Calculated properties

Calculations on an unsupported 6-cation-layer ZrO<sub>2</sub> (111) slab cleaved from the monoclinic P21/c phase (2 Zr of the second cation layer replaced by La, with 1 O vacancy, per 49 Å² cell, no adsorbates) with LDA on r²SCAN+rVV10 geometries (remark: the same calculation in r2SCAN+rVV10 missed its lab check) yield a segregation energy from the film's middle (negative if favorable) of -0.698 eV per La.

Calculations on an AbA–CaC–BcB–CaC–AbA–BcB-stacked 6-layer MoS<sub>2</sub> (stacking listed bottom to top, anions in uppercase) with HSE06 on r²SCAN+rVV10 geometries (remark: not checked against measurements) yield a share of the conduction band minimum on layer 5 from the bottom of 0.00 % and a share of the conduction band minimum on layer 6 from the bottom of 0.00 %.

Calculations on N-site S at an a+c mixed threading dislocation (TMD) in AlN (#186) (1/3⟨11-23⟩(1-100) slip system, dislocation line along [0001], lowest-energy core configuration found, 1 defect per 10.0 Å of dislocation length) with r²SCAN (remark: not checked against measurements) yield a transition level above the bulk valence band (+1/0, at the core) of 2.05 eV and a transition level above the bulk valence band (0/-1, at the core) of 2.76 eV.

Calculations on La on Hf's site next to interstitial Cu in monoclinic HfO2 (P21/c) (net spin 0 μB at charge 0 and 1 μB at charge -1, in a metastable form at charge 0) with r²SCAN (remark: one charge is never the lowest (negative U); the host also self-traps holes; such values missed their lab check) yield an emission width at 0 K (hole capture at charge -1) of 0.54 eV.

Calculations on rutile-structured TiO<sub>2</sub> with Ti-site co-substitution of 2 Ga and 1 W per 16-f.u. supercell (lowest-total-energy arrangement found, relaxed lattice and positions, Fmm2, b ≥ a in ideal rutile axes) with r²SCAN+rVV10 (remark: not checked against measurements; undoped rutile TiO2 comes out much too soft; includes local shifts around the defects) yield a mean polar displacement of Ti along a of 0.000 Å, a mean polar displacement of Ti along b of 0.000 Å and a mean polar displacement of Ti along c of 0.011 Å.

With r²SCAN, we obtain for wurtzite CdSe, space group P6₃mc (No. 186), doped with In at 2.78% of the Cd sites (4.9×10^20 cm^-3) (periodically repeated neutral impurity, at the pure host's r2SCAN+rVV10 lattice constants, SOC not included) (remark: the same calculation in HSE06 missed its lab check) a rise of the absorption edge (undoped host with as many electrons in rigid bands) of 1.240 eV, an optical effective mass (undoped host with as many electrons in rigid bands) of 0.333 m_e and a unscreened plasma energy (undoped host with as many electrons in rigid bands) of 1.42 eV.

Calculations on In-O bond cleavage of the In(OH)<sub>2</sub>(H<sub>2</sub>O)-OZn(OH)(H<sub>2</sub>O)<sub>2</sub> cluster for an oxide of In, Ga, Zn or Sn such as IGZO or ITO, by HF<sub>2</sub>⁻ anion in aqueous solution (alternative path (not the lowest found) with the incoming ligand adding to the metal first, 3 extra explicit waters, 1 M etchant) with LC-ωPBE-D3(BJ)/SMD//B3LYP-D4 (remark: this method missed its lab check; the metal has fewer neighbors than in many solids, so may react far more easily than its film; the metal may hold too few waters; ωB97M-V's barriers on metals are below measured ones; forms with a further bridge, which can be much lower, were left out) yield a Gibbs energy barrier at 25 °C (largest rise from the reactants or any minimum reached first) of 29.1 kJ/mol.

With r²SCAN, we obtain for a freestanding nanowire (growth direction [100], diameter 1.06 nm) of Os<sub>2</sub>Al<sub>3</sub> (#139) (20-atom Al<sub>12</sub>Os<sub>8</sub> repeat unit) (remark: this method missed its lab check on elements' work functions; magnetic here, unlike the bulk, perhaps spuriously) a work function of 4.27 eV.

With G0W0@ωB97X-D3(BJ)//ωB97X-D3(BJ), we obtain for gaseous ZrCl2(NMe2) (name: dichloro(dimethylamido)zirconium) (remark: not checked against measurements) a binding energy of occupied level 7 (counted from the highest, with levels of like energy grouped) of 12.5 eV, a binding energy of occupied level 8 (counted from the highest, with levels of like energy grouped) of 12.9 eV, a binding energy of occupied level 9 (counted from the highest, with levels of like energy grouped) of 13.8 eV, a binding energy of occupied level 10 (counted from the highest, with levels of like energy grouped) of 14.5 eV, a binding energy of occupied level 11 (counted from the highest, with levels of like energy grouped) of 15.8 eV and a binding energy of occupied level 12 (counted from the highest, with levels of like energy grouped) of 16.1 eV.

Calculations on N/H anion-codoped Pca21 ZrO<sub>2</sub>, N on 1.56% and H on 1.56% of the anion sublattice (supercell of Zr<sub>32</sub>O<sub>62</sub>NH, σ<sub>ij</sub> = 0 for all components) with r²SCAN+rVV10 yield a volume per cation site of 33.92 Å³ and a mean polar displacement of the anions from their fluorite sites of 0.285 Å.

With r²SCAN+rVV10, we obtain for the reaction Br* + H* → HBr(g) (recombinative desorption) at two bonded surface atoms (C-Br and C-H) on diamond (110) (H-terminated apart from the reacting site) (in-plane supercell area 1.07 nm²) (remark: the surface rearranged as it relaxed) a zero-point correction to the reaction energy (to the separated products) of -0.23 eV.

With PBEsol on r²SCAN geometries, we obtain for a tantalum dopant on a silicon site in Mo<sub>3</sub>Si (#223) (chemical potentials bounded by the elemental phases or spontaneous vacancy formation, competing compounds not considered) (remark: not checked against measurements) a solution energy (Mo-rich, Ta from bulk Ta) of 0.69 eV and a solution energy (Si-rich, Ta from bulk Ta) of 2.17 eV.

With HSE, we obtain for interstitial H in amorphous Sn-Zn oxide (Sn:Zn = 1:1) (155-atom sample no. 5) (remark: a learned potential made the glass; not checked against measurements; the RPA puts such levels lower in energy) a transition level below conduction band (+1/-1, between each charge's most stable site, counting only the hydride at -1) of -0.96 eV and a transition level below conduction band (+1/-1, between each charge's most stable site) of -0.67 eV.

With HSE06-D3(BJ)//r²SCAN+rVV10 with a ωB97M-V cluster correction, we obtain for the etch step (*Ge)SiH3 + HCl(g) → *GeH + SiH3Cl(g) (HCl breaking the last Si-Ge back bond) on Ge(111), with one H on each top Ge atom (1.25 nm² cell) (remark: r2SCAN+rVV10 missed its lab check on barriers) an activation barrier (from the adsorbed state) of 1.56 eV, a transition-state energy (relative to the separated reactants) of 1.38 eV, a reverse barrier (from the adsorbed products) of 2.09 eV and an overall barrier (largest rise from any state to a later one, desorption included) of 1.56 eV.

Calculations on tetragonal P42/nmc Hf<sub>0.5</sub>Zr<sub>0.5</sub>O<sub>2</sub> with Ba and W substituting 6.25% and 6.25% of the cations, respectively (zero pressure, one Hf<sub>14</sub>Zr<sub>14</sub>Ba<sub>2</sub>W<sub>2</sub>O<sub>64</sub> SQS) with DFT-LDA (remark: the same calculation in r2SCAN+rVV10 missed its lab check; the tetragonal cell is distorted, and is tetragonal only on average) yield a mean static permittivity (at fixed strain) of 36.5, a lowest principal static permittivity (at fixed strain) of 25.4, a middle principal static permittivity (at fixed strain) of 40.1 and a highest principal static permittivity (at fixed strain) of 44.1.

Calculations on [Al(H<sub>2</sub>O)<sub>6</sub>]^3+ + C<sub>8</sub>H<sub>4</sub>O<sub>4</sub>^2- = [Al(C<sub>8</sub>H<sub>4</sub>O<sub>4</sub>)(H<sub>2</sub>O)<sub>4</sub>]^+ + 2 H<sub>2</sub>O (aqueous) (ligand, in any protonation state: phthalate) with DLPNO-CCSD(T)/CBS//B3LYP-D4 plus ωB97M-V/SMD solvation with no outer waters (remark: the same calculation in ωB97M-V/SMD missed its lab check; the method's mean absolute error on like measurements is 9.5 log units) yield a log10 of the binding constant at 25 °C of 22.1.